{"compound": "Mg2AgInSe4 (magnesium silver indium selenide)", "space_group": "Cm", "method": "HSE06", "minimum interatomic distance [Å]": 2.529}
{"compound": "Ge2Si5C", "space_group": "Cm", "method": "r2SCAN", "minimum interatomic distance [Å]": 1.946}
{"compound": "K2CdSnS4 (potassium cadmium tin sulfide)", "space_group": "C2", "method": "HSE06", "minimum interatomic distance [Å]": 2.397}
{"compound": "CaAu3Sn3 intermetallic", "space_group": "P21/m", "method": "r2SCAN", "minimum interatomic distance [Å]": 2.758}
{"compound": "WPt2Ni2", "space_group": "C2/m", "method": "r2SCAN", "minimum interatomic distance [Å]": 2.574}
{"compound": "Sc5NO5", "space_group": "C2/m", "method": "r2SCAN", "minimum interatomic distance [Å]": 2.099}
{"compound": "CaScAuTe3", "space_group": "P21/m", "method": "PBEsol", "minimum interatomic distance [Å]": 2.739}
{"compound": "Ca3Pd2Au7", "space_group": "C2/m", "method": "r2SCAN", "minimum interatomic distance [Å]": 2.736}
{"compound": "Ag2PdF4 (silver palladium fluoride)", "space_group": "P21/c", "method": "PBEsol", "minimum interatomic distance [Å]": 1.962}
{"compound": "MgPb2SnSe4 (magnesium lead tin selenide)", "space_group": "C2/m", "method": "r2SCAN", "minimum interatomic distance [Å]": 2.809}
{"compound": "Fe2CoPdNi2 intermetallic", "space_group": "C2/m", "method": "PBEsol", "minimum interatomic distance [Å]": 2.471}
{"compound": "Mo2N3 (molybdenum nitride)", "space_group": "Cm", "method": "r2SCAN", "minimum interatomic distance [Å]": 1.973}
{"compound": "BeP2 (beryllium phosphide)", "space_group": "P21/c", "method": "HSE06", "minimum interatomic distance [Å]": 2.123}
{"compound": "NaO4I", "space_group": "C2/c", "method": "r2SCAN", "minimum interatomic distance [Å]": 1.779}
{"compound": "W4Mo3 intermetallic", "space_group": "C2/m", "method": "r2SCAN", "minimum interatomic distance [Å]": 2.733}
{"compound": "double perovskite La2CoPtO6", "method": "PBEsol", "minimum interatomic distance [Å]": 1.975}